Computed values

DFT-PBEsol predicts that In3AlSb4 (R3m) has an average volume per atom of 33.2 Å3/atom.